* Cs6Tl2YTe4F23 [P-1]: r²SCAN+rVV10 compression modulus 16 GPa
* Al₃Zn₂Sb₃Te₂ [C2]: r²SCAN+rVV10 enthalpy of formation -0.33 eV per atom